Y₂CuAl₃ in P6₃/mmc by r2SCAN meta-GGA -> energy of formation -0.5 eV/atom
HfTaSi in P6̄2m, (202̄1) surface by r2SCAN meta-GGA -> surface energy 2.4 J/m2